Computed values

(100) slab of the tetragonal P42/nmc polymorph of ZrO2 between short-circuited Pt(110) capacitor plates, 8 cation planes thick, clamped to the polar phase's lattice, pseudocubic indices, fourfold axis in the plane along the polar phase's long axis, fcc Pt strained to fit the film, abrupt single-domain model, at the wider of its two interfaces by r²SCAN+rVV10 (remark: not checked against measurements; the electrode is strained by up to 5.3%; an electrode reconstructed) -> areal density of contacts from the film's O to the electrode's Pt 7.5 per nm², shortest length of contacts from the film's O to the electrode's Pt 2.03 Å, mean length of contacts from the film's O to the electrode's Pt 2.06 Å, areal density of contacts from the film's Zr to the electrode's Pt 15.0 per nm², shortest length of contacts from the film's Zr to the electrode's Pt 2.77 Å, mean length of contacts from the film's Zr to the electrode's Pt 3.13 Å